Computed values

When SiGe [Pm] (+2% biaxial (001) strain at constant perpendicular cell length) is calculated with PET-OMAD-S (machine-learned potential), the energy difference ΔE with respect to the unstrained lattice is 9.596 meV atom⁻¹ and the average in-plane stress (σxx + σyy)/2 (tensile > 0) is 3.477 GPa.

When HfNbN2 [P-6m2] (+0.5% (0001) biaxial strain) is calculated with PBE, the DOS within ~0.2 eV of EF is 0.366 states/eV per atom, the mean Fermi velocity ⟨vF⟩ is 4.426 10⁵ m/s, the energy difference ΔE with respect to the unstrained lattice is 1.085 meV atom⁻¹ and the average in-plane stress (σxx + σyy)/2 (tensile > 0) is 3.044 GPa.

When Ag5FCl4 [I4/mmm] (+3% biaxial strain in the (100) plane) is calculated with PBEsol (remark: doubtful: the gap is so narrow that the bands may be crossed or inverted), the computed minimum direct band gap is 1.004 eV.

We ran SevenNet-l3i5+D3(BJ) (machine-learned potential) on Mg2In2O5 [C2/m] and found that its modulus of rigidity (Hill average) is 59.90 GPa, its VRH Young's modulus is 154.2 GPa, its polycrystalline Poisson's ratio ν (Hill average) is 0.287, its polycrystalline longitudinal elastic wave velocity vl is 6.029 km s⁻¹, its shear sound speed (polycrystalline) is 3.296 km s⁻¹ and its θD^el is 478.1 K.

When MnO2 [Pa-3] (spins alternating (001) planes) is calculated with rSCAN, the total magnetic moment per atom is 0.0 μB per atom.

When Mn2ZrTiO6 [R3] is calculated with rigid-ion Morse (force field) (remark: without LO-TO splitting), the highest-frequency Γ mode without LO–TO splitting is 783 cm^-1.

When an atomically thin sheet of PbTiCl3I3 is calculated with HSEsol, the computed minimum direct band gap is 2.267 eV.

When Al3PAsSb [P3m1] (-1% uniaxial strain along [11-20]) is calculated with PBE, the cell length a is 4.112 Å, the c-axis lattice parameter is 10.13 Å, the mass density is 3.478 g/cm³, the nearest-neighbor distance averaged over all atoms is 2.469 Å, the minimum first-shell distance around Sb is 2.597 Å and the longest Sb–neighbour distance in the first coordination sphere is 2.677 Å.